DFT results

We ran LAK on r²SCAN geometries on an O atom (bonded to 1 In and 3 Zn at 1.95 to 2.17 Å) in indium zinc oxide (amorphous, 1 In per 2 Zn) (defect-free, quenched sample 7) (remark: such values missed their lab check; a learned potential made the glass) and found that its NQCC C_Q for ¹⁷O is -1.90 MHz.
When the cleavage of the Mo–O bond by aqueous F⁻ in the MoO2(OH)-OMoO2OH cluster model of MoO3 (2 further explicit waters, etchant at 1 mol/L, a path on which the metal first binds the new group) is calculated with ωB97M-V/C-PCM//B3LYP-D4 (remark: this method missed its lab check; the metal has fewer neighbors than in many solids, so may react far more easily than its film; the metal may hold too few waters; ωB97M-V's barriers on metals are below measured ones; forms with a further bridge, which can be much lower, were left out), the Δ‡G at 25 °C (greatest increase from the reactants or any preceding local minimum) is 50.6 kJ/mol and the base-10 logarithm of the per-bond Eyring rate in s⁻¹ at 25 °C and an etchant concentration of 1 mol L⁻¹ is 3.9.
We ran r²SCAN+rVV10 on initially clean amorphous Al2O3 after adsorption of 2.7 HBr/nm² (1.11 nm² cell) (remark: a rebuilt layer, which a real surface needn't reach; from a provisional projection; one patch of a glass that a learned potential made) and found that its bond-averaged H-O ICOHP for added H atoms with O coordination number 1 is -8.81 eV and its mean H-O bond order (ICOBI) for added H bonded to 1 O is 0.71.
We ran r²SCAN on an extra He atom in amorphous Ru50Ta50 (mean over cells) (remark: not checked against measurements; a learned potential made the glass) and found that its zero-point correction to the activation energy of permeation (from He gas) is 0.07 eV.
When the band of the symmetric Mo-Cl stretch of Cl bonded to Mo and Rh (mixed with the Rh-Cl stretch of Cl bonded to Mo and Rh; one mode per cell) at the reacting site after the step MoCl5 → MoCl4* + Cl* on bare Rh(111) (1.0 nm² cell) is calculated with rev-vdW-DF2 (remark: not checked against measurements; the product may have lower forms), the integrated IR absorption intensity per cell, polarised along the surface normal is 3.0 km/mol.
When the gas-phase reaction Pt(acac)2 + CH3 → Pt(CH3C(O)CHC(CH2)O)(acac) + CH4 (acac: acetylacetonate) is calculated with transition-state theory with Eckart tunneling on ωB97M-V//ωB97X-D3(BJ) (remark: not checked against measurements), the log₁₀[k_∞(100 °C)/(cm³ molec⁻¹ s⁻¹)] is -17.6, the log₁₀[k_∞(200 °C)/(cm³ molec⁻¹ s⁻¹)] is -16.6, the log₁₀[k_∞(300 °C)/(cm³ molec⁻¹ s⁻¹)] is -16.0 and the log₁₀[k_∞(400 °C)/(cm³ molec⁻¹ s⁻¹)] is -15.4.
When interstitial Ru in luzonite Ga3AlAs4 in P-43m (an ordered alloy) is calculated with HSE (remark: a lower state may be missing; less sure for a partly filled d or f shell; this method missed its lab check), the transition level ε(+1/+2) measured from the VBM is 0.33 eV, the transition level ε(+1/+2) measured down from the CBM is 1.34 eV, the transition level ε(0/+1) measured from the VBM is 0.70 eV and the transition level ε(0/+1) measured down from the CBM is 0.97 eV.
When the band of the bend of CH bonded to two C and Cu (mixed with the bend of CH bonded to two C and Ru; the 6th highest in wavenumber of 8 such; one mode per cell) at the reacting site after the step RuCp2 → Ru(C5H5)* + C5H5* on clean (111) surface of copper (0.9 nm² cell) is calculated with rev-vdW-DF2 (remark: not checked against measurements; the product may have lower forms), the integrated IR absorption intensity per cell, polarised along the surface normal is 0.9 km/mol.
When an O vacancy near the interface of HfO2 on GaN(0001) (3.3 Å into the amorphous HfO2 from interface 1, the Ga face, (0001), of GaN against HfO2, at a site bonded to 4 Hf, Fermi level at the VBM of GaN, against O2 molecules) is calculated with r²SCAN (remark: one site in one model; not checked against measurements), the formation energy of the defect with charge q = +1 is 4.34 eV and the formation energy of the defect with charge q = -1 is 9.97 eV.
We ran HISS on a regular Si atom (as a self-trapping site) near the interface of HfO2/SiO2 on Si(001) (0.2 Å into the amorphous HfO2 from interface 2, the first interface of SiO2 with HfO2, at a site bonded to 4 O) (remark: one site in one model; shallow levels aren't counted) and found that its charge state of lowest formation energy over the whole Si band gap is 0.00 e.
When a substitutional Na impurity at the Mg site (NaMg) in ordered Mg0.5Zn0.5O in Pmc2_1 (an ordered alloy) is calculated with DD-RSH-CAM (remark: this method missed its lab check on levels), the free-to-bound emission linewidth at 300 K (electron capture in charge state 0) is 0.67 eV.
When an O atom (bonded to 2 Al at 1.82 to 1.91 Å, 1 In at 2.16 Å and 1 Zn at 2.18 Å; 2.5 Å from the defect's centre; 0.6 Å into the amorphous Al2O3 from the interface) at an O vacancy (charge +2; 0.4 Å into the amorphous Al2O3 from the interface) in a stack of amorphous Al2O3 film on amorphous In3GaZn2O8 is calculated with HSE (remark: one small model of the interface; includes a wider rearrangement of the stack), the ground-state intrinsic atomic orbital (IAO) charge on the oxygen atom is -0.93 e.